Relaxed structures from a DFT study of atomic Al adsorbed on Rh(111) precovered with 11.4 Al per nm²

They can include metastable forms and reference structures, such as a clean host or a free molecule. Learned potentials proposed many of the starting structures, and made any amorphous part.

A slab (Al18Rh100), relaxed in rev-vdW-DF2 with the first 50 atoms held:
118
Lattice="13.4753 0 0 -6.7377 11.67 0 0 0 22.5" pbc="T T F"
Rh 0 1.556 6
Rh 2.695 1.556 6
Rh 5.39 1.556 6
Rh 8.085 1.556 6
Rh 10.78 1.556 6
Rh -1.347 3.89 6
Rh 1.348 3.89 6
Rh 4.043 3.89 6
Rh 6.738 3.89 6
Rh 9.433 3.89 6
Rh -2.695 6.224 6
Rh 0 6.224 6
Rh 2.695 6.224 6
Rh 5.39 6.224 6
Rh 8.085 6.224 6
Rh -4.043 8.558 6
Rh -1.347 8.558 6
Rh 1.348 8.558 6
Rh 4.043 8.558 6
Rh 6.738 8.558 6
Rh -5.39 10.892 6
Rh -2.695 10.892 6
Rh 0 10.892 6
Rh 2.695 10.892 6
Rh 5.39 10.892 6
Rh 1.348 0.778 8.2
Rh 4.043 0.778 8.2
Rh 6.738 0.778 8.2
Rh 9.433 0.778 8.2
Rh 12.128 0.778 8.2
Rh 0 3.112 8.2
Rh 2.695 3.112 8.2
Rh 5.39 3.112 8.2
Rh 8.085 3.112 8.2
Rh 10.78 3.112 8.2
Rh -1.347 5.446 8.2
Rh 1.348 5.446 8.2
Rh 4.043 5.446 8.2
Rh 6.738 5.446 8.2
Rh 9.433 5.446 8.2
Rh -2.695 7.78 8.2
Rh 0 7.78 8.2
Rh 2.695 7.78 8.2
Rh 5.39 7.78 8.2
Rh 8.085 7.78 8.2
Rh -4.043 10.114 8.2
Rh -1.347 10.114 8.2
Rh 1.348 10.114 8.2
Rh 4.043 10.114 8.2
Rh 6.738 10.114 8.2
Rh 4.042 2.34 10.348
Rh 1.351 6.999 10.347
Rh 6.734 6.999 10.35
Rh 0.001 0.005 10.369
Rh 2.695 0 10.367
Rh 5.391 0.003 10.363
Rh 8.086 0 10.37
Rh 10.779 0.006 10.369
Rh 1.345 2.328 10.367
Rh 6.742 2.332 10.361
Rh 9.438 2.329 10.369
Rh 12.126 2.333 10.353
Rh -2.69 4.666 10.369
Rh -0.006 4.667 10.366
Rh 2.697 4.669 10.355
Rh 5.386 4.671 10.351
Rh 8.091 4.665 10.363
Rh -1.346 7.002 10.366
Rh 4.043 6.996 10.352
Rh 9.433 6.998 10.363
Rh -2.698 9.334 10.366
Rh 0.003 9.335 10.363
Rh 2.696 9.339 10.361
Rh 5.391 9.342 10.365
Rh 8.083 9.338 10.363
Rh 4.037 3.916 12.539
Rh 2.711 6.214 12.539
Rh 5.367 6.216 12.544
Rh -0.012 1.587 12.597
Rh 2.718 1.595 12.603
Rh 5.354 1.594 12.59
Rh 8.066 1.57 12.62
Rh 10.797 1.572 12.613
Rh -1.333 3.872 12.597
Rh 1.387 3.92 12.607
Rh 6.687 3.922 12.591
Rh 9.419 3.896 12.632
Rh -2.699 6.215 12.614
Rh 0.04 6.233 12.6
Rh 8.037 6.232 12.594
Rh 1.356 8.514 12.591
Rh 4.039 8.504 12.591
Rh 6.717 8.518 12.593
Rh -4.061 8.552 12.637
Rh -1.347 8.554 12.63
Rh -5.404 10.902 12.616
Rh -2.702 10.903 12.632
Rh -0.006 10.895 12.615
Rh 2.691 10.878 12.621
Rh 5.383 10.886 12.634
Al 8.085 0.009 14.629
Al 10.779 0.012 14.617
Al -0.058 0.133 14.605
Al 2.674 0.093 14.611
Al 5.373 0.099 14.612
Al 9.435 2.339 14.617
Al 1.435 2.435 14.568
Al 6.544 2.473 14.585
Al -2.615 4.563 14.605
Al 0.127 4.707 14.569
Al 7.867 4.766 14.597
Al -1.283 6.949 14.611
Al 9.363 6.936 14.609
Al 2.714 9.11 14.584
Al 5.36 9.106 14.594
Al 0.07 9.282 14.611
Al 7.986 9.316 14.607
Al -2.709 9.333 14.655

A slab (Al18Rh100), relaxed in rev-vdW-DF2 with the first 50 atoms held:
118
Lattice="13.4753 0 0 -6.7377 11.67 0 0 0 22.5" pbc="T T F"
Rh 0 1.556 6
Rh 2.695 1.556 6
Rh 5.39 1.556 6
Rh 8.085 1.556 6
Rh 10.78 1.556 6
Rh -1.347 3.89 6
Rh 1.348 3.89 6
Rh 4.043 3.89 6
Rh 6.738 3.89 6
Rh 9.433 3.89 6
Rh -2.695 6.224 6
Rh 0 6.224 6
Rh 2.695 6.224 6
Rh 5.39 6.224 6
Rh 8.085 6.224 6
Rh -4.043 8.558 6
Rh -1.347 8.558 6
Rh 1.348 8.558 6
Rh 4.043 8.558 6
Rh 6.738 8.558 6
Rh -5.39 10.892 6
Rh -2.695 10.892 6
Rh 0 10.892 6
Rh 2.695 10.892 6
Rh 5.39 10.892 6
Rh 1.348 0.778 8.2
Rh 4.043 0.778 8.2
Rh 6.738 0.778 8.2
Rh 9.433 0.778 8.2
Rh 12.128 0.778 8.2
Rh 0 3.112 8.2
Rh 2.695 3.112 8.2
Rh 5.39 3.112 8.2
Rh 8.085 3.112 8.2
Rh 10.78 3.112 8.2
Rh -1.347 5.446 8.2
Rh 1.348 5.446 8.2
Rh 4.043 5.446 8.2
Rh 6.738 5.446 8.2
Rh 9.433 5.446 8.2
Rh -2.695 7.78 8.2
Rh 0 7.78 8.2
Rh 2.695 7.78 8.2
Rh 5.39 7.78 8.2
Rh 8.085 7.78 8.2
Rh -4.043 10.114 8.2
Rh -1.347 10.114 8.2
Rh 1.348 10.114 8.2
Rh 4.043 10.114 8.2
Rh 6.738 10.114 8.2
Rh 4.051 2.33 10.345
Rh 2.689 9.332 10.343
Rh 2.697 0.002 10.353
Rh 5.399 0.001 10.364
Rh 10.782 0.001 10.359
Rh -1.349 2.337 10.381
Rh 1.348 2.336 10.365
Rh 6.731 2.339 10.369
Rh 9.429 2.333 10.359
Rh 0.008 4.665 10.361
Rh 2.698 4.673 10.372
Rh 5.396 4.663 10.36
Rh 8.077 4.671 10.365
Rh 10.775 4.672 10.354
Rh -1.354 7.008 10.358
Rh 1.348 7.005 10.359
Rh 4.053 6.999 10.374
Rh 6.74 7 10.367
Rh 9.434 6.99 10.364
Rh -5.391 9.335 10.364
Rh -2.69 9.332 10.358
Rh 0.003 9.334 10.381
Rh 5.399 9.332 10.372
Rh -6.738 11.668 10.381
Rh 1.345 11.663 10.357
Rh 8.081 1.549 12.555
Rh 2.684 1.566 12.557
Rh -1.364 3.899 12.593
Rh 1.337 3.909 12.639
Rh 4.043 3.898 12.558
Rh 6.726 3.9 12.649
Rh 9.427 3.896 12.557
Rh -2.704 6.216 12.629
Rh 0.006 6.221 12.561
Rh 2.698 6.223 12.618
Rh 5.392 6.224 12.63
Rh 8.066 6.238 12.634
Rh 1.37 8.549 12.625
Rh -4.052 8.565 12.561
Rh -1.352 8.554 12.63
Rh 4.046 8.56 12.58
Rh 6.727 8.552 12.631
Rh -2.706 10.887 12.554
Rh -0.003 10.896 12.633
Rh 2.703 10.892 12.571
Rh 5.392 10.901 12.603
Rh 0.002 1.572 12.669
Rh 5.371 1.561 12.684
Rh 10.747 1.557 12.673
Rh -5.375 10.887 12.67
Al 2.831 9.369 14.549
Al 9.153 0.613 14.582
Al 12.039 0.72 14.633
Al 1.523 0.853 14.622
Al 6.85 2.288 14.594
Al 3.827 2.48 14.571
Al -0.035 3.258 14.622
Al 10.682 3.336 14.581
Al 8.13 4.695 14.576
Al 4.082 5.303 14.587
Al 1.308 5.671 14.589
Al -1.295 6.869 14.56
Al -4.085 7.134 14.572
Al 5.302 7.764 14.592
Al 0.053 9.3 14.591
Al -3.788 9.951 14.587
Al 6.723 10.068 14.627
Al -1.471 11.572 14.593

A slab (Al18Rh100), relaxed in rev-vdW-DF2 with the first 50 atoms held:
118
Lattice="13.4753 0 0 -6.7377 11.67 0 0 0 22.5" pbc="T T F"
Rh 0 1.556 6
Rh 2.695 1.556 6
Rh 5.39 1.556 6
Rh 8.085 1.556 6
Rh 10.78 1.556 6
Rh -1.347 3.89 6
Rh 1.348 3.89 6
Rh 4.043 3.89 6
Rh 6.738 3.89 6
Rh 9.433 3.89 6
Rh -2.695 6.224 6
Rh 0 6.224 6
Rh 2.695 6.224 6
Rh 5.39 6.224 6
Rh 8.085 6.224 6
Rh -4.043 8.558 6
Rh -1.347 8.558 6
Rh 1.348 8.558 6
Rh 4.043 8.558 6
Rh 6.738 8.558 6
Rh -5.39 10.892 6
Rh -2.695 10.892 6
Rh 0 10.892 6
Rh 2.695 10.892 6
Rh 5.39 10.892 6
Rh 1.348 0.778 8.2
Rh 4.043 0.778 8.2
Rh 6.738 0.778 8.2
Rh 9.433 0.778 8.2
Rh 12.128 0.778 8.2
Rh 0 3.112 8.2
Rh 2.695 3.112 8.2
Rh 5.39 3.112 8.2
Rh 8.085 3.112 8.2
Rh 10.78 3.112 8.2
Rh -1.347 5.446 8.2
Rh 1.348 5.446 8.2
Rh 4.043 5.446 8.2
Rh 6.738 5.446 8.2
Rh 9.433 5.446 8.2
Rh -2.695 7.78 8.2
Rh 0 7.78 8.2
Rh 2.695 7.78 8.2
Rh 5.39 7.78 8.2
Rh 8.085 7.78 8.2
Rh -4.043 10.114 8.2
Rh -1.347 10.114 8.2
Rh 1.348 10.114 8.2
Rh 4.043 10.114 8.2
Rh 6.738 10.114 8.2
Rh 6.733 6.998 10.346
Rh 2.694 0.002 10.363
Rh 5.391 0 10.362
Rh 8.089 0.002 10.357
Rh 13.471 0.001 10.37
Rh 1.343 2.332 10.363
Rh 4.046 2.338 10.351
Rh 6.746 2.333 10.37
Rh 9.428 2.331 10.37
Rh 12.122 2.331 10.368
Rh -0.004 4.664 10.362
Rh 2.7 4.672 10.352
Rh 5.385 4.672 10.352
Rh 8.089 4.668 10.364
Rh 10.779 4.664 10.37
Rh -4.04 7 10.363
Rh -1.346 7 10.363
Rh 1.352 7.004 10.351
Rh 4.043 6.995 10.352
Rh -5.39 9.339 10.363
Rh -2.695 9.336 10.37
Rh 0.001 9.336 10.361
Rh 2.699 9.343 10.371
Rh 5.393 9.338 10.365
Rh 4.038 11.665 10.371
Rh 4.039 3.918 12.543
Rh 2.713 6.215 12.543
Rh 5.37 6.218 12.547
Rh 8.055 1.54 12.615
Rh 0.006 1.57 12.625
Rh 2.721 1.595 12.583
Rh 5.362 1.589 12.614
Rh 10.76 1.55 12.635
Rh -1.338 3.897 12.624
Rh 1.392 3.922 12.59
Rh 6.685 3.921 12.592
Rh 9.407 3.896 12.622
Rh -2.692 6.224 12.619
Rh 0.042 6.236 12.582
Rh 8.045 6.242 12.586
Rh 1.357 8.524 12.614
Rh 4.039 8.501 12.592
Rh 6.73 8.52 12.587
Rh -4.044 8.562 12.638
Rh -1.33 8.563 12.634
Rh -5.393 10.902 12.619
Rh -2.686 10.913 12.636
Rh 0.017 10.907 12.566
Rh 2.662 10.882 12.616
Rh 5.378 10.875 12.623
Al 13.44 0.007 14.626
Al 2.742 0.115 14.604
Al 5.543 0.076 14.597
Al -1.336 2.348 14.64
Al 9.305 2.295 14.612
Al 1.55 2.478 14.587
Al 6.577 2.475 14.585
Al 10.761 4.644 14.627
Al 0.22 4.782 14.588
Al 7.848 4.801 14.581
Al -1.23 6.995 14.606
Al 9.368 6.969 14.613
Al 2.732 9.138 14.583
Al 5.381 9.074 14.579
Al 8.019 9.306 14.612
Al 0.135 9.438 14.597
Al 3.94 11.591 14.612
Al -2.662 9.361 14.658

A slab (Al18Rh100), relaxed in rev-vdW-DF2 with the first 50 atoms held:
118
Lattice="13.4753 0 0 -6.7377 11.67 0 0 0 22.5" pbc="T T F"
Rh 0 1.556 6
Rh 2.695 1.556 6
Rh 5.39 1.556 6
Rh 8.085 1.556 6
Rh 10.78 1.556 6
Rh -1.347 3.89 6
Rh 1.348 3.89 6
Rh 4.043 3.89 6
Rh 6.738 3.89 6
Rh 9.433 3.89 6
Rh -2.695 6.224 6
Rh 0 6.224 6
Rh 2.695 6.224 6
Rh 5.39 6.224 6
Rh 8.085 6.224 6
Rh -4.043 8.558 6
Rh -1.347 8.558 6
Rh 1.348 8.558 6
Rh 4.043 8.558 6
Rh 6.738 8.558 6
Rh -5.39 10.892 6
Rh -2.695 10.892 6
Rh 0 10.892 6
Rh 2.695 10.892 6
Rh 5.39 10.892 6
Rh 1.348 0.778 8.2
Rh 4.043 0.778 8.2
Rh 6.738 0.778 8.2
Rh 9.433 0.778 8.2
Rh 12.128 0.778 8.2
Rh 0 3.112 8.2
Rh 2.695 3.112 8.2
Rh 5.39 3.112 8.2
Rh 8.085 3.112 8.2
Rh 10.78 3.112 8.2
Rh -1.347 5.446 8.2
Rh 1.348 5.446 8.2
Rh 4.043 5.446 8.2
Rh 6.738 5.446 8.2
Rh 9.433 5.446 8.2
Rh -2.695 7.78 8.2
Rh 0 7.78 8.2
Rh 2.695 7.78 8.2
Rh 5.39 7.78 8.2
Rh 8.085 7.78 8.2
Rh -4.043 10.114 8.2
Rh -1.347 10.114 8.2
Rh 1.348 10.114 8.2
Rh 4.043 10.114 8.2
Rh 6.738 10.114 8.2
Rh 2.695 4.672 10.348
Rh 6.734 11.668 10.348
Rh 10.782 0.001 10.351
Rh -1.349 2.337 10.37
Rh 1.341 2.338 10.369
Rh 4.045 2.333 10.364
Rh 6.738 2.331 10.367
Rh 9.436 2.336 10.368
Rh -2.695 4.668 10.371
Rh -0.003 4.668 10.369
Rh 5.393 4.665 10.362
Rh 8.085 4.667 10.369
Rh -4.042 7.002 10.369
Rh -1.347 6.998 10.368
Rh 1.347 7 10.351
Rh 4.033 7.003 10.35
Rh 6.739 7.001 10.358
Rh -5.386 9.335 10.362
Rh -2.692 9.337 10.367
Rh 0.006 9.332 10.367
Rh 2.691 9.338 10.352
Rh 5.385 9.344 10.35
Rh -4.04 11.669 10.364
Rh -1.345 11.669 10.358
Rh 1.354 11.667 10.367
Rh 2.694 6.245 12.546
Rh 4.031 8.565 12.533
Rh 5.372 10.882 12.546
Rh -0.013 1.519 12.599
Rh 8.087 1.542 12.63
Rh 10.775 1.511 12.595
Rh 2.678 1.566 12.639
Rh 5.381 1.563 12.623
Rh -1.339 3.885 12.632
Rh 1.373 3.919 12.599
Rh 4.007 3.924 12.589
Rh 6.715 3.905 12.628
Rh 9.423 3.89 12.628
Rh -2.7 6.232 12.628
Rh 8.054 6.242 12.616
Rh 0.036 6.251 12.595
Rh 5.335 6.26 12.588
Rh 1.403 8.534 12.571
Rh -4.067 8.57 12.628
Rh -1.334 8.563 12.63
Rh 6.679 8.588 12.588
Rh -5.437 10.906 12.589
Rh -2.706 10.896 12.623
Rh 0.021 10.88 12.615
Rh 2.743 10.856 12.572
Al 12.12 2.123 14.576
Al 6.743 2.344 14.64
Al 9.486 2.255 14.632
Al 1.267 2.381 14.594
Al 3.995 2.437 14.618
Al -2.651 4.643 14.631
Al 8.03 4.705 14.635
Al 0.179 4.78 14.576
Al 5.155 4.832 14.592
Al -1.252 6.995 14.632
Al 9.373 7.032 14.635
Al 6.489 7.146 14.591
Al 0.248 9.218 14.595
Al -2.7 9.327 14.64
Al 7.826 9.458 14.592
Al 1.574 11.514 14.595
Al -1.305 11.645 14.617
Al -4.155 11.659 14.618

A slab (Al19Rh100), relaxed in rev-vdW-DF2 with the first 50 atoms held:
119
Lattice="13.4753 0 0 -6.7377 11.67 0 0 0 22.5" pbc="T T F"
Rh 0 1.556 6
Rh 2.695 1.556 6
Rh 5.39 1.556 6
Rh 8.085 1.556 6
Rh 10.78 1.556 6
Rh -1.347 3.89 6
Rh 1.348 3.89 6
Rh 4.043 3.89 6
Rh 6.738 3.89 6
Rh 9.433 3.89 6
Rh -2.695 6.224 6
Rh 0 6.224 6
Rh 2.695 6.224 6
Rh 5.39 6.224 6
Rh 8.085 6.224 6
Rh -4.043 8.558 6
Rh -1.347 8.558 6
Rh 1.348 8.558 6
Rh 4.043 8.558 6
Rh 6.738 8.558 6
Rh -5.39 10.892 6
Rh -2.695 10.892 6
Rh 0 10.892 6
Rh 2.695 10.892 6
Rh 5.39 10.892 6
Rh 1.348 0.778 8.2
Rh 4.043 0.778 8.2
Rh 6.738 0.778 8.2
Rh 9.433 0.778 8.2
Rh 12.128 0.778 8.2
Rh 0 3.112 8.2
Rh 2.695 3.112 8.2
Rh 5.39 3.112 8.2
Rh 8.085 3.112 8.2
Rh 10.78 3.112 8.2
Rh -1.347 5.446 8.2
Rh 1.348 5.446 8.2
Rh 4.043 5.446 8.2
Rh 6.738 5.446 8.2
Rh 9.433 5.446 8.2
Rh -2.695 7.78 8.2
Rh 0 7.78 8.2
Rh 2.695 7.78 8.2
Rh 5.39 7.78 8.2
Rh 8.085 7.78 8.2
Rh -4.043 10.114 8.2
Rh -1.347 10.114 8.2
Rh 1.348 10.114 8.2
Rh 4.043 10.114 8.2
Rh 6.738 10.114 8.2
Rh 1.349 2.334 10.35
Rh -1.353 7.004 10.348
Rh 1.35 7.003 10.349
Rh 8.085 0 10.371
Rh -1.346 2.34 10.366
Rh 4.042 2.327 10.351
Rh 6.739 2.332 10.372
Rh 9.43 2.332 10.351
Rh 0.007 4.664 10.37
Rh 2.698 4.674 10.37
Rh 5.395 4.667 10.356
Rh 8.082 4.671 10.36
Rh 10.779 4.666 10.353
Rh -4.042 7.001 10.371
Rh 4.051 6.999 10.374
Rh 6.743 7.002 10.359
Rh -5.385 9.338 10.359
Rh -2.695 9.334 10.373
Rh 0.002 9.335 10.364
Rh 2.691 9.34 10.351
Rh 5.395 9.345 10.357
Rh -4.041 11.669 10.367
Rh -1.348 11.667 10.378
Rh 4.046 11.664 10.361
Rh 6.736 11.665 10.363
Rh 0.004 1.584 12.563
Rh 2.673 1.581 12.586
Rh 5.369 1.581 12.643
Rh 8.085 1.566 12.598
Rh 10.764 1.577 12.57
Rh 1.339 3.893 12.643
Rh 4.043 3.919 12.559
Rh 6.726 3.911 12.62
Rh 9.436 3.889 12.574
Rh -2.697 6.199 12.575
Rh 0.02 6.215 12.558
Rh 2.693 6.225 12.639
Rh 5.393 6.23 12.639
Rh 8.065 6.218 12.632
Rh -4.063 8.545 12.649
Rh -1.342 8.525 12.636
Rh 1.364 8.533 12.581
Rh 6.713 8.545 12.559
Rh 4.058 8.555 12.564
Rh -2.708 10.89 12.635
Rh -0.002 10.882 12.634
Rh 5.383 10.9 12.632
Rh -1.363 3.893 12.655
Rh -5.415 10.9 12.655
Rh 2.708 10.883 12.657
Al 5.38 0.022 14.639
Al 2.64 0.107 14.62
Al 8.117 0.051 14.619
Al 10.788 0.146 14.598
Al -0.068 0.173 14.606
Al 6.737 2.396 14.608
Al 3.825 2.558 14.578
Al 0.023 3.032 14.591
Al 10.649 3.093 14.564
Al 8.115 4.624 14.585
Al 4.104 5.371 14.595
Al 1.297 5.535 14.597
Al -1.296 6.636 14.579
Al 9.459 6.878 14.615
Al 5.401 7.875 14.58
Al 2.797 9.081 14.579
Al 0.082 9.184 14.607
Al 7.88 9.249 14.603
Al -2.694 9.279 14.638

A slab (Al19Rh100), relaxed in rev-vdW-DF2 with the first 50 atoms held:
119
Lattice="13.4753 0 0 -6.7377 11.67 0 0 0 22.5" pbc="T T F"
Rh 0 1.556 6
Rh 2.695 1.556 6
Rh 5.39 1.556 6
Rh 8.085 1.556 6
Rh 10.78 1.556 6
Rh -1.347 3.89 6
Rh 1.348 3.89 6
Rh 4.043 3.89 6
Rh 6.738 3.89 6
Rh 9.433 3.89 6
Rh -2.695 6.224 6
Rh 0 6.224 6
Rh 2.695 6.224 6
Rh 5.39 6.224 6
Rh 8.085 6.224 6
Rh -4.043 8.558 6
Rh -1.347 8.558 6
Rh 1.348 8.558 6
Rh 4.043 8.558 6
Rh 6.738 8.558 6
Rh -5.39 10.892 6
Rh -2.695 10.892 6
Rh 0 10.892 6
Rh 2.695 10.892 6
Rh 5.39 10.892 6
Rh 1.348 0.778 8.2
Rh 4.043 0.778 8.2
Rh 6.738 0.778 8.2
Rh 9.433 0.778 8.2
Rh 12.128 0.778 8.2
Rh 0 3.112 8.2
Rh 2.695 3.112 8.2
Rh 5.39 3.112 8.2
Rh 8.085 3.112 8.2
Rh 10.78 3.112 8.2
Rh -1.347 5.446 8.2
Rh 1.348 5.446 8.2
Rh 4.043 5.446 8.2
Rh 6.738 5.446 8.2
Rh 9.433 5.446 8.2
Rh -2.695 7.78 8.2
Rh 0 7.78 8.2
Rh 2.695 7.78 8.2
Rh 5.39 7.78 8.2
Rh 8.085 7.78 8.2
Rh -4.043 10.114 8.2
Rh -1.347 10.114 8.2
Rh 1.348 10.114 8.2
Rh 4.043 10.114 8.2
Rh 6.738 10.114 8.2
Rh 10.779 0 10.348
Rh 4.046 2.331 10.345
Rh 2.695 0 10.354
Rh 5.397 0.004 10.358
Rh -1.349 2.334 10.356
Rh 1.345 2.335 10.367
Rh 6.739 2.332 10.371
Rh 9.425 2.336 10.361
Rh 0.005 4.665 10.36
Rh 2.696 4.673 10.371
Rh 5.393 4.665 10.353
Rh 8.089 4.665 10.367
Rh 10.773 4.673 10.362
Rh -1.35 7.008 10.36
Rh 1.35 7.003 10.353
Rh 4.053 6.998 10.371
Rh 6.738 7.001 10.364
Rh 9.435 6.991 10.355
Rh -5.389 9.336 10.368
Rh -2.69 9.334 10.351
Rh 0.005 9.334 10.377
Rh 2.688 9.342 10.352
Rh 5.4 9.331 10.366
Rh 1.349 11.666 10.377
Rh 6.737 11.667 10.386
Rh 10.781 1.546 12.554
Rh 2.673 1.561 12.557
Rh 8.079 1.556 12.645
Rh -1.351 3.89 12.557
Rh 4.038 3.903 12.562
Rh 6.712 3.905 12.596
Rh 0.012 6.229 12.563
Rh 2.696 6.222 12.626
Rh 5.391 6.221 12.64
Rh 8.062 6.246 12.592
Rh 1.364 8.538 12.605
Rh -4.049 8.57 12.563
Rh -1.357 8.562 12.624
Rh 4.058 8.552 12.57
Rh 6.731 8.552 12.642
Rh -2.712 10.887 12.557
Rh -0.017 10.889 12.648
Rh 2.722 10.888 12.615
Rh 5.387 10.89 12.602
Rh -0.016 1.572 12.693
Rh 5.349 1.568 12.663
Rh 1.334 3.904 12.655
Rh 9.426 3.897 12.658
Rh -2.702 6.239 12.661
Rh -5.379 10.888 12.685
Al 2.835 9.233 14.547
Al 11.882 0.69 14.598
Al 1.479 0.864 14.629
Al 9.555 2.275 14.609
Al 6.649 2.418 14.622
Al 3.731 2.514 14.582
Al -0.104 3.247 14.615
Al -2.592 4.626 14.61
Al 7.892 4.813 14.597
Al 4.073 5.315 14.597
Al 1.307 5.638 14.591
Al -1.248 6.971 14.595
Al 9.267 7.174 14.586
Al 5.314 7.763 14.602
Al 0.049 9.25 14.608
Al -3.803 9.96 14.603
Al 6.697 10.091 14.631
Al -1.531 11.621 14.605
Al 1.419 11.621 14.619

A slab (Al19Rh100), relaxed in rev-vdW-DF2 with the first 50 atoms held:
119
Lattice="13.4753 0 0 -6.7377 11.67 0 0 0 22.5" pbc="T T F"
Rh 0 1.556 6
Rh 2.695 1.556 6
Rh 5.39 1.556 6
Rh 8.085 1.556 6
Rh 10.78 1.556 6
Rh -1.347 3.89 6
Rh 1.348 3.89 6
Rh 4.043 3.89 6
Rh 6.738 3.89 6
Rh 9.433 3.89 6
Rh -2.695 6.224 6
Rh 0 6.224 6
Rh 2.695 6.224 6
Rh 5.39 6.224 6
Rh 8.085 6.224 6
Rh -4.043 8.558 6
Rh -1.347 8.558 6
Rh 1.348 8.558 6
Rh 4.043 8.558 6
Rh 6.738 8.558 6
Rh -5.39 10.892 6
Rh -2.695 10.892 6
Rh 0 10.892 6
Rh 2.695 10.892 6
Rh 5.39 10.892 6
Rh 1.348 0.778 8.2
Rh 4.043 0.778 8.2
Rh 6.738 0.778 8.2
Rh 9.433 0.778 8.2
Rh 12.128 0.778 8.2
Rh 0 3.112 8.2
Rh 2.695 3.112 8.2
Rh 5.39 3.112 8.2
Rh 8.085 3.112 8.2
Rh 10.78 3.112 8.2
Rh -1.347 5.446 8.2
Rh 1.348 5.446 8.2
Rh 4.043 5.446 8.2
Rh 6.738 5.446 8.2
Rh 9.433 5.446 8.2
Rh -2.695 7.78 8.2
Rh 0 7.78 8.2
Rh 2.695 7.78 8.2
Rh 5.39 7.78 8.2
Rh 8.085 7.78 8.2
Rh -4.043 10.114 8.2
Rh -1.347 10.114 8.2
Rh 1.348 10.114 8.2
Rh 4.043 10.114 8.2
Rh 6.738 10.114 8.2
Rh 2.703 4.663 10.346
Rh 0.002 0.003 10.386
Rh 2.698 0 10.353
Rh 5.401 0 10.365
Rh 8.081 -0.001 10.354
Rh -1.348 2.337 10.378
Rh 1.352 2.332 10.352
Rh 4.053 2.339 10.364
Rh 6.729 2.337 10.365
Rh 9.429 2.334 10.356
Rh 0.004 4.673 10.351
Rh 5.392 4.657 10.365
Rh 8.079 4.674 10.364
Rh 10.776 4.673 10.351
Rh -1.342 7 10.376
Rh 1.343 7.002 10.357
Rh 4.047 6.999 10.354
Rh 6.741 6.997 10.353
Rh 9.437 6.992 10.36
Rh -5.391 9.338 10.356
Rh -2.688 9.329 10.356
Rh -0.008 9.338 10.361
Rh 2.702 9.335 10.355
Rh 5.395 9.333 10.385
Rh 4.041 11.669 10.38
Rh 8.083 1.547 12.553
Rh 2.683 1.553 12.554
Rh -1.359 3.911 12.583
Rh 1.337 3.891 12.563
Rh 9.434 3.896 12.552
Rh -2.705 6.221 12.631
Rh 0.018 6.202 12.615
Rh 2.689 6.231 12.557
Rh 5.393 6.238 12.553
Rh 8.075 6.244 12.639
Rh -4.053 8.568 12.558
Rh -1.346 8.556 12.638
Rh 1.358 8.557 12.556
Rh 6.738 8.554 12.604
Rh -2.701 10.883 12.554
Rh 0.013 10.888 12.643
Rh 2.686 10.891 12.597
Rh 5.378 1.544 12.675
Rh 0.005 1.578 12.669
Rh 10.755 1.574 12.678
Rh 4.016 3.904 12.676
Rh 6.74 3.898 12.676
Rh 4.028 8.54 12.685
Rh -5.37 10.89 12.673
Rh 5.386 10.897 12.666
Al 9.189 0.723 14.6
Al 1.489 0.873 14.628
Al 6.846 2.238 14.612
Al 3.883 2.299 14.614
Al 10.719 3.37 14.591
Al 0.003 3.488 14.605
Al 8.253 4.695 14.6
Al 2.424 4.84 14.587
Al 5.361 4.828 14.609
Al -1.288 6.863 14.558
Al -4.071 7.164 14.578
Al 2.427 7.62 14.594
Al 5.524 7.609 14.606
Al 0.146 9.265 14.576
Al -3.758 9.944 14.593
Al 6.808 10.021 14.639
Al 3.902 10.076 14.643
Al -1.429 11.491 14.601
Al 12.118 0.851 14.661
